r²SCAN molecular dynamics gives the recoil ejection of HfF from the surface of reconstructed bare m-HfO2 (001), with O swapped for 2 F at 0.9 nm⁻² (Hf at z_top − 1.20 Å (z_top = highest atom), HfF kicked as one unit along the outward normal with its shared ligands, bonded to the surface via 5 Hf-O and 1 F-Hf, A = 1.06 nm², T = 0 K, 18.98 eV recoil, single trajectory, fragment = kicked atoms + ligands that went with them − any that came off) a F_restore on the departing fragment, t = 120.42 fs of 2.22 eV/Å, a F_restore on the departing fragment, t = 151.15 fs of 1.95 eV/Å, a F_restore on the departing fragment, t = 185.5 fs of 2.29 eV/Å, a F_restore on the departing fragment, t = 226.62 fs of -1.44 eV/Å and a F_restore on the departing fragment, t = 271.46 fs of -1.03 eV/Å.
r²SCAN molecular dynamics predicts that the recoil ejection of SiHCl2 from the surface of Si(110) with an on-top H monolayer (one per top Si) plus an additional 2.4 HCl per nm² (kick along the outward normal to the group SiHCl2 as a whole, which has 1 Si-Si bond to the surface and whose Si lies 1.19 Å below the highest atom, 1.25 nm² cell at 0 K, one trajectory after a recoil of 6.352 eV, the departing fragment being the kicked atoms with any ligands that hung on them, less any that have broken away) has a F_restore on the departing fragment, t = 145.99 fs of 1.69 eV/Å and a F_restore on the departing fragment, t = 187.79 fs of 1.69 eV/Å.
r²SCAN molecular dynamics predicts that the recoil ejection of Cu from the surface of Cu(100), with half a layer of Cl in fourfold hollows (c(2×2)) (kick along the outward normal to the Cu atom, which has 8 Cu-Cu and 2 Cu-Cl bonds to the surface and lies 1.66 Å below the highest atom, 1.01 nm² cell at 0 K, one trajectory after a recoil of 6.634 eV, the departing fragment being the kicked atoms with any ligands that hung on them, less any that have broken away) has a F_restore on the departing fragment, t = 13.2 fs of 2.26 eV/Å, a F_restore on the departing fragment, t = 24.2 fs of 2.37 eV/Å, a F_restore on the departing fragment, t = 38.9 fs of 0.60 eV/Å, a F_restore on the departing fragment, t = 51.82 fs of 0.67 eV/Å, a F_restore on the departing fragment, t = 68.02 fs of 1.09 eV/Å and a F_restore on the departing fragment, t = 85.64 fs of 1.45 eV/Å.
r²SCAN molecular dynamics predicts that the recoil ejection of MoH from the surface of initially clean Mo(110) with 21.5 H atoms added per nm² (10.29 eV outward recoil normal to the surface applied to all of MoH including shared ligands, one trajectory, 10 Mo-Mo, 3 Mo-H, 1 H-Mo bonds to the surface, Mo 1.17 Å below the highest atom, A = 0.84 nm², T = 0 K, fragment tracked as kicked atoms plus retained ligands, lost pieces excluded) has a F_restore on the departing fragment, t = 13.2 fs of 3.25 eV/Å, a F_restore on the departing fragment, t = 23.99 fs of 1.36 eV/Å, a F_restore on the departing fragment, t = 36.86 fs of 2.46 eV/Å, a F_restore on the departing fragment, t = 52.11 fs of 2.32 eV/Å, a F_restore on the departing fragment, t = 67.51 fs of 3.17 eV/Å and a F_restore on the departing fragment, t = 87.31 fs of 3.50 eV/Å.
r²SCAN molecular dynamics gives the recoil ejection of Zr from the surface of hydroxylated m-ZrO2(-111), 4.5 OH nm⁻² in bridging sites (kick along the outward normal to the Zr atom, which has 6 Zr-O bonds to the surface and lies 2.05 Å below the highest atom, 1.33 nm² cell at 0 K, one trajectory after a recoil of 23.0 eV, the departing fragment being the kicked atoms with any ligands that hung on them, less any that have broken away) (remark: may be off, as the trajectory didn't conserve energy well) a F_restore on the departing fragment, t = 7.85 fs of 5.41 eV/Å, a F_restore on the departing fragment, t = 16.21 fs of 6.98 eV/Å, a F_restore on the departing fragment, t = 23.68 fs of 8.70 eV/Å, a F_restore on the departing fragment, t = 34.18 fs of 10.29 eV/Å, a F_restore on the departing fragment, t = 47.68 fs of 5.96 eV/Å and a F_restore on the departing fragment, t = 64.18 fs of 5.58 eV/Å.
r²SCAN molecular dynamics predicts that the recoil ejection of Si(CH3) from the surface of α-cristobalite SiO2(101) with 4.9 Si-CH3 per nm² (outward normal recoil of the entire Si(CH3) group, E = 27.35 eV (3 Si-O bonds to the substrate, Si depth 2.42 Å from the topmost atom), 1.63 nm² lateral cell, 0 K, 1 trajectory, ejected fragment = kicked atoms + ligands carried along − any that split off) has a F_restore on the departing fragment, t = 259.41 fs of 1.94 eV/Å and a F_restore on the departing fragment, t = 302.91 fs of -0.91 eV/Å.
r²SCAN molecular dynamics predicts that the recoil ejection of ZnF from the surface of bare wurtzite ZnO(10-10) after O → 2 F substitution at 4.5 nm⁻² (one trajectory at a recoil energy of 7.219 eV, collective outward-normal kick to ZnF including bridging ligands, 1 Zn-O, 4 Zn-F and 1 F-Zn surface bonds, Zn 0.88 Å below the highest atom, 1.34 nm² cell, 0 K, departing species defined as the kicked atoms and any ligands hanging on them, excluding any that split off) (remark: may be off, as the trajectory didn't conserve energy well) has a F_restore on the departing fragment, t = 129.2 fs of 1.18 eV/Å, a F_restore on the departing fragment, t = 164.12 fs of 0.12 eV/Å, a F_restore on the departing fragment, t = 199.18 fs of -0.36 eV/Å and a F_restore on the departing fragment, t = 235.18 fs of 0.12 eV/Å.